Calculations on the CoSi2(111)/Bi2Te2S(0001) interface with r2SCAN+rVV10 (remark: this method failed a lab check: work of separation) yield an ideal work of separation of 0.408 J m-2.
With r2SCAN+rVV10, we obtain for the Ag(111)/Ba2HfS4(001) interface a minimum distance across the interface d_min of 2.73 Å and an interfacial dipole shift of 1.46 eV.